{"compound": "B2PN", "system": "sheet, uniaxially strained by +1.6% along a shortest lattice vector, transverse dimensions unchanged", "method": "HSE06", "IP [eV]": 5.70}